Simulation summary

C10H13Br2N (Fdd2)
functional: r2SCAN+rVV10
m*_DOS (electrons): 9.1 mₑ
conduction band effective density of states N_c at 300 K: 6.9e+20 cm⁻³
energy separation to the next conduction band: 0.00 eV
m_h: 3.8 mₑ
valence band DOS mass: 3.2 mₑ
effective density of states for holes at T = 300 K: 1.4e+20 cm⁻³

AcCmN2 (R-3m)
functional: r²SCAN
Cm–N nearest-neighbor distance: 2.58 Å
distance between the nearest actinium and nitrogen atoms: 2.71 Å

Ni(HSeO3)2·4H2O (C2/c)
functional: r2SCAN+U+rVV10
average partial charge on nickel by Bader partitioning: 1.43 e
average partial charge on hydrogen by Bader partitioning: 0.65 e
average partial charge on selenium by Bader partitioning: 2.07 e
average partial charge on oxygen by Bader partitioning: -1.21 e

FeCuSr2O6 (P4/mmm)
functional: r2SCAN+U
formation energy per atom: -1.87 eV atom⁻¹

Hg2Na3 (P42/mnm)
functional: r²SCAN
shear elastic modulus: 8.7 GPa
Young modulus: 22.6 GPa
ν: 0.30
theoretical density: 5.68 g/cm^3
bulk modulus under hydrostatic loading: 18.7 GPa
universal anisotropic index: 0.62
lab value: density 5.66 g/cm³ (Hg2Na3 type, X-ray density from lattice parameters)

Ag2CeBaCl8 (P-1)
functional: r2SCAN + spin-orbit coupling
valence-band spin splitting Δ_v: 0.00 meV
linear spin-splitting coefficient for holes: 0.00 eV Å
energy separation of the spin-split conduction bands: 0.00 meV
linear spin-splitting coefficient of the conduction band: 0.00 eV Å

Pd3CoTe8 (C2/m)
functional: r2SCAN+rVV10
main component V_zz of the EFG tensor at Co: 1.69 ×10²¹ V/m²
asymmetry parameter of the electric field gradient at Co: 0.28
unsigned quadrupole coupling constant (QCC) of Co: 17.2 MHz
highest Co NQR frequency: 3.65 MHz

Y2SnGe2 (P4/mbm)
functional: r²SCAN
atomic volume: 23.2 Å^3/atom